the gas-phase dissociative ionization e⁻ + Se(NMe2)(OH) → Se(NMe2)⁺ + OH + 2 e⁻ by B2GP-PLYP-D3(BJ)//ωB97X-D3(BJ) (remark: not checked against measurements) → E_th (thermochemical, 0 K) 10.16 eV
process e⁻ + Rh(SiH₃)(CO)₃ → Rh(CO)₃ + SiH₃⁻ (dissociative attachment, gas phase) by PBE0-D3(BJ)//ωB97X-D3(BJ) (remark: not checked against measurements) → E_th (thermochemical, 0 K) 1.47 eV
gas-phase ion-pair dissociation e⁻ + RuI₂(CO)₂ → RuI(CO)₂⁺ + I⁻ + e⁻ by PBE0-D3(BJ)//ωB97X-D3(BJ) (remark: not checked against measurements) → E_th (thermochemical, 0 K) 7.57 eV
gas-phase dissociative electron attachment e⁻ + TiCpCl2 → TiCl2 + Cp⁻ by CCSD(T)//ωB97X-D3(BJ) (remark: not checked against measurements) → E_th (thermochemical, 0 K) 2.48 eV
the gas-phase dissociative ionization e⁻ + PF2Br → PFBr + F⁺ + 2 e⁻ by CCSD(T)//ωB97X-D3(BJ) (remark: not checked against measurements) → E_th (thermochemical, 0 K) 22.57 eV
gas-phase dissociative electron attachment e⁻ + As(tBu) → As⁻ + tBu by ωB97M-V//ωB97X-D3(BJ) (remark: not checked against measurements) → E_th (thermochemical, 0 K) 1.27 eV
gas-phase dissociative ionization e⁻ + AlH2(vinyl) → AlH2⁺ + C2H3 + 2 e⁻ by ωB97M-V//ωB97X-D3(BJ) (remark: not checked against measurements) → E_th (thermochemical, 0 K) 10.94 eV
gas-phase DEA channel AlH₃(py) + e⁻ → AlH₃⁻ + py, py: pyridine by r²SCAN-D4//ωB97X-D3(BJ) (remark: not checked against measurements) → E_th (thermochemical, 0 K) 0.76 eV
gas-phase dissociative ionization e⁻ + Si(NMe2)3(OiPr) → Si(NMe2)3 + OiPr⁺ (rearranged) + 2 e⁻ by B2GP-PLYP-D3(BJ)//ωB97X-D3(BJ) (remark: not checked against measurements) → E_th (thermochemical, 0 K) 10.88 eV
SiCl + Cl⁻ channel of DEA to gaseous SiCl₂ by PBE0-D3(BJ)//ωB97X-D3(BJ) (remark: not checked against measurements) → E_th (thermochemical, 0 K) 0.88 eV
Co(CO)(NO)⁻ + PH₃ channel of dissociative attachment to Co(CO)(NO)(PH₃) in the gas phase by B2GP-PLYP-D3(BJ)//ωB97X-D3(BJ) (remark: not checked against measurements) → E_th (thermochemical, 0 K) -0.06 eV
gas-phase ion-pair dissociation e⁻ + LaCl₂Br → LaCl₂⁺ + Br⁻ + e⁻ by CCSD(T)//ωB97X-D3(BJ) (remark: not checked against measurements) → E_th (thermochemical, 0 K) 7.32 eV
electron-impact polar dissociation of Lu(OH) gas to OH⁻ + Lu⁺ by CCSD(T)//ωB97X-D3(BJ) (remark: not checked against measurements) → E_th (thermochemical, 0 K) 9.49 eV
the gas-phase dissociative electron attachment e⁻ + GeCl3(StBu) → GeCl2(StBu) + Cl⁻ by r²SCAN-D4//ωB97X-D3(BJ) (remark: not checked against measurements) → E_th (thermochemical, 0 K) 0.10 eV
the gas-phase dissociative ionization e⁻ + InH2(PH3) → InH(PH3) + H⁺ + 2 e⁻ by PBE0-D3(BJ)//ωB97X-D3(BJ) (remark: not checked against measurements) → E_th (thermochemical, 0 K) 15.19 eV
InH⁻ + H₂O channel of dissociative attachment to InH(OH₂) in the gas phase by PBE0-D3(BJ)//ωB97X-D3(BJ) (remark: not checked against measurements) → E_th (thermochemical, 0 K) -0.10 eV
gas-phase dissociative ionization e⁻ + CuCp(py) → CuCp⁺ + pyridine + 2 e⁻, py: pyridine by r²SCAN-D4//ωB97X-D3(BJ) (remark: not checked against measurements) → E_th (thermochemical, 0 K) 9.31 eV
the gas-phase dissociative ionization e⁻ + SeS → Se⁺ + S + 2 e⁻ by r²SCAN-D4//ωB97X-D3(BJ) (remark: not checked against measurements) → E_th (thermochemical, 0 K) 13.92 eV
gas-phase dissociative electron attachment e⁻ + TaCl(OEt) → TaCl⁻ + OEt by PBE0-D3(BJ)//ωB97X-D3(BJ) (remark: not checked against measurements; a ground state's spin is unsure; a structure keeps a stray imaginary mode) → E_th (thermochemical, 0 K) 4.13 eV
the gas-phase dissociative electron attachment e⁻ + AuMe(CO) → AuMe⁻ + CO by CCSD(T)//ωB97X-D3(BJ) (remark: not checked against measurements) → E_th (thermochemical, 0 K) 0.76 eV
gas-phase dissociative electron attachment e⁻ + HfCl3(SMe) → HfCl2(SMe) + Cl⁻ by r²SCAN-D4//ωB97X-D3(BJ) (remark: not checked against measurements) → E_th (thermochemical, 0 K) 1.75 eV
the gas-phase dissociative electron attachment e⁻ + SiF(NH2) → SiF + NH2⁻ by PBE0-D3(BJ)//ωB97X-D3(BJ) (remark: not checked against measurements) → E_th (thermochemical, 0 K) 3.97 eV
gas-phase dipolar dissociation e⁻ + FeI(CO)₄ → FeI(CO)₃⁻ + CO⁺ + e⁻ by PBE0-D3(BJ)//ωB97X-D3(BJ) (remark: not checked against measurements; the double hybrid and the other functionals disagree; a ground state's spin is unsure) → E_th (thermochemical, 0 K) 12.37 eV
gas-phase dissociative electron attachment e⁻ + InCl2(StBu) → InCl(StBu)⁻ + Cl by PBE0-D3(BJ)//ωB97X-D3(BJ) (remark: not checked against measurements) → E_th (thermochemical, 0 K) 1.02 eV
gas-phase dipolar dissociation e⁻ + GaCl(OH₂) → GaCl⁻ + H₂O⁺ + e⁻ by ωB97M-V//ωB97X-D3(BJ) (remark: not checked against measurements) → E_th (thermochemical, 0 K) 12.62 eV
gas-phase dissociative ionization e⁻ + ZnEt2(NH3) → ZnEt2⁺ + NH3 + 2 e⁻ by ωB97M-V//ωB97X-D3(BJ) (remark: not checked against measurements) → E_th (thermochemical, 0 K) 8.52 eV
reaction TeH(CH=CH2)(g) + e⁻ → TeH(g) + C₂H₃⁻(g) by CCSD(T)//ωB97X-D3(BJ) (remark: not checked against measurements) → E_th (thermochemical, 0 K) 1.89 eV
gas-phase ion-pair formation e⁻ + Al(OiPr) → Al⁺ + OiPr⁻ + e⁻ by B2GP-PLYP-D3(BJ)//ωB97X-D3(BJ) (remark: not checked against measurements) → E_th (thermochemical, 0 K) 9.24 eV
gas-phase ion-pair dissociation e⁻ + VO(OH)₃ → V(OH)₃⁺ + O⁻ + e⁻ by PBE0-D3(BJ)//ωB97X-D3(BJ) (remark: not checked against measurements) → E_th (thermochemical, 0 K) 12.05 eV
gas-phase dipolar dissociation e⁻ + MoCl₅(NH₂) → MoCl₅⁻ + NH₂⁺ + e⁻ by r²SCAN-D4//ωB97X-D3(BJ) (remark: not checked against measurements) → E_th (thermochemical, 0 K) 8.75 eV
gas-phase dissociative ionization e⁻ + GeMe(NH2)2 → Ge(NH2)2 + CH3⁺ + 2 e⁻ by B2GP-PLYP-D3(BJ)//ωB97X-D3(BJ) (remark: not checked against measurements) → E_th (thermochemical, 0 K) 10.77 eV
gas-phase dissociative electron attachment e⁻ + MoOCl(NMe2) → MoOCl + NMe2⁻ by PBE0-D3(BJ)//ωB97X-D3(BJ) (remark: not checked against measurements; a ground state's spin is unsure) → E_th (thermochemical, 0 K) 2.87 eV